Computed values

Compound	Symmetry	System	Theory	Remark	Surface energy γ relative to the bulk crystal and gas-phase H2 [J m-2]
diamond (carbon)	-	(111) surface, 4.1 Å film, hydrogen-capped	PBE	-	-1.046
SiSn	F-43m	(110) surface, 10.6 Å film, hydrogen-capped	LAK	doubtful: it includes the strain energy of another functional's geometry	0.221
SnGe	Pmna	(100) surface, 6.4 Å film, hydrogen-capped	PBEsol	-	0.364
wurtzite SiGe	P63mc	(11-20) surface, 5.9 Å film, hydrogen-capped	LDA	doubtful: it includes the strain energy of another functional's geometry	0.101